First-principles data

La4Al2O (#139) | MACE-MPA-0 (machine-learned potential) | softest optical mode frequency at q = 0 (negative if unstable) 26.52 cm^-1